DFT results

Ni3Al (Pm-3m), L12 structure, in shear on (111) along [1-10], other stresses relaxed | PBEsol | elastic strain energy per atom at a shear strain of 1.4%: 0.4 meV per atom | elastic strain energy per atom at a shear strain of 3.5%: 2.7 meV per atom | elastic strain energy per atom at a shear strain of 7%: 10.3 meV per atom | elastic strain energy per atom at a shear strain of 10.5%: 21.3 meV per atom | elastic strain energy per atom at a shear strain of 14%: 33.8 meV per atom | elastic strain energy per atom at a shear strain of 16.2%: 41.5 meV per atom
vanadium aluminum carbide (P6_3/mmc, No. 194), MAX phase, uniaxial tension along [10-10], all other stress components relaxed | r2SCAN | strain energy at 30% tensile strain: 496.4 meV per atom | strain energy at 32.5% tensile strain: 546.9 meV per atom
tantalum trialuminide (I4/mmm, No. 139), D0₂₂-type, [110] shear on (001), only the resolved shear stress nonzero | r2SCAN | elastic strain energy per atom at a shear strain of 1.4%: 1.1 meV per atom | elastic strain energy per atom at a shear strain of 3.5%: 7.0 meV per atom | elastic strain energy per atom at a shear strain of 7%: 27.7 meV per atom | elastic strain energy per atom at a shear strain of 10.5%: 61.1 meV per atom | elastic strain energy per atom at a shear strain of 14%: 106.1 meV per atom | elastic strain energy per atom at a shear strain of 17.5%: 160.1 meV per atom
beryllium selenide (F-43m, No. 216), tensile axis ∥ [100], all other σij = 0 | r2SCAN (remark: past the first instability in r2SCAN) | strain energy at 30% tensile strain: 486.5 meV per atom | strain energy at 32.5% tensile strain: 563.2 meV per atom | strain energy at 35% tensile strain: 643.5 meV per atom | strain energy at 37.5% tensile strain: 727.0 meV per atom | strain energy at 40% tensile strain: 813.3 meV per atom | strain energy at 42.5% tensile strain: 901.8 meV per atom
zirconium dioxide (P2_1/c, No. 14), baddeleyite structure, a < b < c, β = 99°, (110)[00-1] shear, all other stress components relaxed | r2SCAN | elastic strain energy per atom at a shear strain of 1.4%: 0.6 meV per atom | elastic strain energy per atom at a shear strain of 3.5%: 3.6 meV per atom | elastic strain energy per atom at a shear strain of 7%: 14.0 meV per atom | elastic strain energy per atom at a shear strain of 8.8%: 21.6 meV per atom | elastic strain energy per atom at a shear strain of 10.5%: 30.4 meV per atom | elastic strain energy per atom at a shear strain of 11%: 32.8 meV per atom
diplatinum silicide (I4/mmm, No. 139), pure shear stress on the (011) plane in the [11-1] direction | r2SCAN (remark: past the peak, where the crystal may have given way) | elastic strain energy per atom at a shear strain of 5.7%: 10.9 meV per atom
copper (Fm-3m, No. 225), ordered Hf-for-Cu substitution (1 per 16 Cu sites), neutral Cu15Hf cell with Im-3m symmetry, [110] tension, lateral contraction and shears free to relax | r2SCAN | strain energy at 1% tensile strain: 0.4 meV per atom | strain energy at 2.5% tensile strain: 2.5 meV per atom | strain energy at 3.8% tensile strain: 5.2 meV per atom | strain energy at 4.4% tensile strain: 6.7 meV per atom | strain energy at 5% tensile strain: 8.3 meV per atom | strain energy at 5.5% tensile strain: 9.6 meV per atom
pentamolybdenum trisilicide (I4/mcm, No. 140), W5Si3-type, uniaxial tension along [001], other stress components relaxed | r2SCAN | strain energy at 1% tensile strain: 1.5 meV per atom | strain energy at 2.5% tensile strain: 9.2 meV per atom | strain energy at 5% tensile strain: 33.9 meV per atom | strain energy at 7.5% tensile strain: 70.1 meV per atom
niobium trialuminide (I4/mmm, No. 139), D0₂₂, ideal tension in [111], relaxed transverse and shear stresses | r2SCAN (remark: past the first instability in r2SCAN) | strain energy at 30% tensile strain: 531.1 meV per atom
ruthenium metal (Fm-3m, No. 225), [111] compression with full transverse and shear relaxation | r2SCAN (remark: past the first instability in r2SCAN) | deformation energy (6% compressive strain): 108.3 meV per atom | deformation energy (8% compressive strain): 199.2 meV per atom | deformation energy (10% compressive strain): 319.8 meV per atom | deformation energy (12% compressive strain): 469.9 meV per atom | deformation energy (14% compressive strain): 644.7 meV per atom | deformation energy (15% compressive strain): 737.6 meV per atom
barium fluoride (Fm-3m, No. 225), fluorite structure, (111)[11-2] shear, other stress components relaxed | r2SCAN (remark: past the first instability in r2SCAN) | elastic strain energy per atom at a shear strain of 28%: 125.1 meV per atom | elastic strain energy per atom at a shear strain of 31.5%: 158.7 meV per atom | elastic strain energy per atom at a shear strain of 35%: 197.7 meV per atom
titania (P4_2/mnm, No. 136), rutile-type, pulled along [001] with all other stress components at zero | r2SCAN (remark: past the first instability in r2SCAN) | strain energy at 15% tensile strain: 204.3 meV per atom | strain energy at 17.5% tensile strain: 263.1 meV per atom | strain energy at 20% tensile strain: 325.8 meV per atom | strain energy at 22.5% tensile strain: 391.7 meV per atom | strain energy at 25% tensile strain: 460.0 meV per atom | strain energy at 27.5% tensile strain: 530.1 meV per atom
tantalum mononitride (P-6m2, No. 187), WC structure, sheared on the (11-20) plane in the [0001] direction, all other stresses zero | r2SCAN (remark: past the first instability in r2SCAN) | elastic strain energy per atom at a shear strain of 17.5%: 228.1 meV per atom | elastic strain energy per atom at a shear strain of 21%: 311.6 meV per atom | elastic strain energy per atom at a shear strain of 24.5%: 398.8 meV per atom | elastic strain energy per atom at a shear strain of 28%: 485.4 meV per atom
aluminum nitride (P6_3mc, No. 186), ordered Bi-for-N substitution (1 per 8 N sites), hexagonal wurtzite, P3m1-symmetric Al8N7Bi cell with no net charge, shear deformation in the (10-10)[-12-10] system, otherwise stress-free | r2SCAN | elastic strain energy per atom at a shear strain of 1.4%: 0.6 meV per atom | elastic strain energy per atom at a shear strain of 3.5%: 4.0 meV per atom | elastic strain energy per atom at a shear strain of 7%: 15.8 meV per atom | elastic strain energy per atom at a shear strain of 10.5%: 34.3 meV per atom | elastic strain energy per atom at a shear strain of 12.2%: 45.4 meV per atom | elastic strain energy per atom at a shear strain of 14%: 57.1 meV per atom
scandium mononitride (Fm-3m, No. 225), tensile axis ∥ [111], all other σij = 0 | r2SCAN (remark: past the first instability in r2SCAN) | strain energy at 10% tensile strain: 144.0 meV per atom | strain energy at 12.5% tensile strain: 221.9 meV per atom | strain energy at 15% tensile strain: 314.2 meV per atom | strain energy at 17.5% tensile strain: 419.8 meV per atom | strain energy at 20% tensile strain: 537.3 meV per atom | strain energy at 22.5% tensile strain: 665.2 meV per atom
Ni3Si (Pm-3m), L12 structure, in shear on (111) along [11-2], other stresses relaxed | r2SCAN (remark: past the first instability in r2SCAN) | elastic strain energy per atom at a shear strain of 7%: 14.6 meV per atom | elastic strain energy per atom at a shear strain of 10.5%: 30.3 meV per atom | elastic strain energy per atom at a shear strain of 14%: 49.1 meV per atom | elastic strain energy per atom at a shear strain of 14.9%: 54.2 meV per atom | elastic strain energy per atom at a shear strain of 15.8%: 59.3 meV per atom | elastic strain energy per atom at a shear strain of 17.5%: 69.3 meV per atom
cobalt aluminide (Pm-3m, No. 221), uniaxial deformation normal to the (100) planes, Poisson effect suppressed | r2SCAN (remark: run without spin, though a magnetic state lies lower at the highest stress; past the first instability in r2SCAN) | strain energy at 48% tensile strain: 999.0 meV per atom | strain energy at 51% tensile strain: 1085.0 meV per atom | strain energy at 54% tensile strain: 1171.9 meV per atom | strain energy at 57% tensile strain: 1259.2 meV per atom | strain energy at 60% tensile strain: 1346.4 meV per atom | strain energy at 63% tensile strain: 1433.3 meV per atom
niobium monocarbide (Fm-3m, No. 225), pure shear stress on the (110) plane in the [1-10] direction | r2SCAN | elastic strain energy per atom at a shear strain of 1.4%: 1.9 meV per atom | elastic strain energy per atom at a shear strain of 3.5%: 11.7 meV per atom | elastic strain energy per atom at a shear strain of 7%: 45.5 meV per atom
silicon dioxide (P4_12_12, No. 92), tetragonal α-cristobalite, [100] shear on (010) planes, relaxed in all other stresses | r2SCAN | elastic strain energy per atom at a shear strain of 21%: 53.2 meV per atom | elastic strain energy per atom at a shear strain of 24.5%: 72.0 meV per atom | elastic strain energy per atom at a shear strain of 28%: 93.5 meV per atom | elastic strain energy per atom at a shear strain of 31.5%: 117.8 meV per atom | elastic strain energy per atom at a shear strain of 35%: 144.9 meV per atom | elastic strain energy per atom at a shear strain of 38.5%: 175.6 meV per atom
InAs (F-43m), in compression along [111], other stresses relaxed | r2SCAN | deformation energy (0.8% compressive strain): 0.5 meV per atom | deformation energy (2% compressive strain): 3.3 meV per atom | deformation energy (4% compressive strain): 13.5 meV per atom | deformation energy (6% compressive strain): 30.6 meV per atom | deformation energy (8% compressive strain): 54.4 meV per atom | deformation energy (10% compressive strain): 84.7 meV per atom
Ni (Fm-3m), in tension along [100], other stresses relaxed | PBEsol (remark: past the first instability in PBEsol) | strain energy at 15% tensile strain: 133.3 meV per atom | strain energy at 17.5% tensile strain: 176.0 meV per atom | strain energy at 20% tensile strain: 222.5 meV per atom | strain energy at 22.5% tensile strain: 272.2 meV per atom | strain energy at 25% tensile strain: 324.9 meV per atom | strain energy at 27.5% tensile strain: 379.8 meV per atom
indium(III) phosphide (F-43m, No. 216), ordered Be-for-In substitution (1 per 8 In sites), In7BeP8 (F-43m), uncharged cell, stretched in the [111] direction with all other strains free to relax | r2SCAN | strain energy at 20.6% tensile strain: 219.7 meV per atom | strain energy at 21.2% tensile strain: 229.1 meV per atom | strain energy at 22.5% tensile strain: 246.4 meV per atom
boron arsenide (F-43m, No. 216), tensile axis ∥ [211], all other σij = 0 | r2SCAN | strain energy at 15% tensile strain: 229.6 meV per atom | strain energy at 16.2% tensile strain: 260.7 meV per atom | strain energy at 17.5% tensile strain: 291.7 meV per atom | strain energy at 18.1% tensile strain: 306.6 meV per atom | strain energy at 18.8% tensile strain: 321.4 meV per atom | strain energy at 20% tensile strain: 348.6 meV per atom
cobalt (P6_3/mmc, No. 194), uniaxial deformation normal to the (0001) planes, Poisson effect suppressed | PBEsol (remark: past the first instability in PBEsol) | strain energy at 30% tensile strain: 625.9 meV per atom